Calculated properties

Crystal & Space group & System & Functional & Remark & Isotropic ¹⁴N hfcc [MHz] & ¹⁴N anisotropic hyperfine constant b (A∥ = a + 2b) [MHz] & e²Qq/h (¹⁴N) [MHz] & Electric field gradient asymmetry parameter & Voronoi atomic spin population ρ [electrons] & PAW-sphere s spin population of the atom [electrons] \\
\hline
beta-silicon nitride & P6$_3$/m, #176 & pair made of P replacing Si and interstitial H, charge -1, spin 1/2, about C1 symmetry, nucleus: N with 2 Si at 1.65 to 1.66 Å, 2.51 Å from the atom with the most spin & HSE06 & this charge is never the stable one & 29.6 & 4.36 & -1.24 & 0.61 & 0.097 & 0.010 \\